Computed values

With DFT-r2SCAN, we obtain for the palladium oxide Pd2O3 in Cmmm a plasma frequency of 1.99 eV, a rms Fermi velocity of 2.42 ×10⁵ m/s, a resistivity times mean free path of 34.4 ×10⁻¹⁶ Ω m², a lowest plasma frequency of 1.46 eV, a highest plasma frequency of 2.35 eV and a resistivity times mean free path along best axis of 27.4 ×10⁻¹⁶ Ω m².
With r2SCAN+rVV10, we obtain for antimony-121 Mössbauer spectra of AuSb2As2 in C2/m an isomer shift against InSb (Sb) of -2.72 mm/s, a quadrupole coupling (Sb) of 1.11 mm/s, a field gradient Vzz (Sb) of -2.53 ×10²¹ V/m² and a field gradient's asymmetry (Sb) of 0.93.
Calculations on Ca3Ag8Sn in R3m with DFT-r2SCAN yield an interband ε2 (3 eV) of 6.1 and an interband ε2 (5 eV) of 3.5.
With r2SCAN+rVV10, we obtain for the sodium thallium niobium sulfide Na2TlNbS4 in Fmm2 an electron effective mass of 1.50 electron masses.
With DFT-r2SCAN, we obtain for intermetallic Ni8Rh2Zn in C2/m a magnetisation of 0.65 T and a spin polarisation at Fermi level of -62 %.
With r2SCAN+rVV10, we obtain for the palladium sulfide Pd2S3 in Pmmn an electron mass within layers of 1.4 m_e, an electron density of states mass of 2.0 m_e, an effective density of conduction states at 300 K of 7e+19 per cm³, a distance to the next conduction band of 0.00 eV, a hole mass of 0.42 m_e and a hole mass within layers of 0.29 m_e.
Calculations on the hafnium zirconium oxide Hf2ZrO in Pnna with DFT-r2SCAN yield a states at the Fermi level of 0.41 per eV per atom.
Calculations on intermetallic Pr6Fe13Hg in I4/mcm with DFT-r2SCAN yield a mean Bader basin volume (Pr) of 25.8 Å³, a mean Bader basin volume (Fe) of 15.1 Å³ and a mean Bader basin volume (Hg) of 39.5 Å³.
With r2SCAN+rVV10, we obtain for ordered In1.5Ga0.5Br3 in Cmc21 an electrons per atom (filled shells, Br 4p) of 5.3 and a band centre from the valence band top (filled shells, Br 4p) of -2.64 eV.
With r2SCAN+rVV10, we obtain for UGeTe4 in Cmc21 a largest spin moment within a sphere of 2.13 μB and a best other order less best altermagnet of -0.8 meV per magnetic atom.
With DFT-r2SCAN, we obtain for intermetallic Ir4Al in I4/m a colour CIELAB (L*) of 85, a colour CIELAB (a*) of 0.00, a colour CIELAB (b*) of -1 and a colour CIELAB (C*) of 1.
With r2SCAN+rVV10, we obtain for YAuSnTe3 in Pnma a nearest neighbours (Au–Te) of 2.67 Å, a nearest neighbours (Y–Te) of 3.04 Å and a nearest neighbours (Sn–Te) of 3.08 Å.
Calculations on Na2Co5Mo4O16Cl4 in P-1 with r2SCAN+U shifted to the HSE06 gap yield an onset of direct absorption at 1 per μm of 3.72 eV, a calculated onset above band gap of 0.20 eV, an onset of direct absorption at 10 per μm of 4.28 eV, a direct absorption at 589 nm of 0.00 per μm and an efficiency of an ideal solar cell 0.5 μm thick by direct absorption of 0.6 %.
With r2SCAN+rVV10, we obtain for C13H13NO4 in P-1 a volume of 8.8 Å³ per atom.
Calculations on BaTeSe in Cc with r2SCAN+rVV10 yield a hole mass (along b) of 0.63 m_e, a hole mass (at 6° from the normal to the bc plane) of 1.9 m_e and a hole mass (at 6° from c) of 7.1 m_e.
With DFT-r2SCAN, we obtain for Hf3O3N2 in Cmcm a distance to the next valence band of 0.11 eV.
With DFT-r2SCAN, we obtain for intermetallic Ca8Ni2Zn in Cm a field gradient Vzz (Ni) of -1.95 ×10²¹ V/m², a field gradient's asymmetry (Ni) of 0.38, a quadrupole coupling size (Ni) of 7.63 MHz, a highest NQR line (Ni) of 3.91 MHz, a field gradient Vzz (Zn) of -1.86 ×10²¹ V/m² and a field gradient's asymmetry (Zn) of 0.80.
With DFT-r2SCAN, we obtain for intermetallic ScAgAuZn in F-43m an electrons per atom (filled shells, Zn 3d) of 10 and a band centre from the Fermi level (filled shells, Zn 3d) of -7.47 eV.
With r2SCAN+rVV10, we obtain for the zinc palladium chloride ZnPdCl6 in P-31c a volume of 22.4 Å³ per atom.
With DFT-r2SCAN, we obtain for the samarium cobalt silicide SmCoSi in P4/nmm an interband ε2 (0.5 eV) of 33, an interband ε2 (0.75 eV) of 34, an interband ε2 (1 eV) of 32, an interband ε2 (1.25 eV) of 24, an interband ε2 (1.5 eV) of 18 and an interband ε2 (2 eV) of 16.
With DFT-r2SCAN, we obtain for the barium yttrium fluoride BaYF5 in P4/mmm a mean Bader basin volume (Ba) of 21.5 Å³, a mean Bader basin volume (Y) of 11.9 Å³ and a mean Bader basin volume (F) of 13.1 Å³.
With DFT-r2SCAN, we obtain for Ba3Pa2As2O5 in I4/mmm a mean Bader basin volume (Ba) of 27.0 Å³, a mean Bader basin volume (Pa) of 17.6 Å³, a mean Bader basin volume (As) of 38.4 Å³ and a mean Bader basin volume (O) of 16.0 Å³.
Calculations on the scandium ruthenium silicide Sc2Ru3Si in P63/mmc with DFT-r2SCAN yield a permittivity at 633 nm (ε1) of 0.14 and a permittivity at 633 nm (ε2) of 26.
With DFT-r2SCAN, we obtain for intermetallic Hf2Ag3In2 in C2/m a resistivity times mean free path along worst axis of 21.8 ×10⁻¹⁶ Ω m².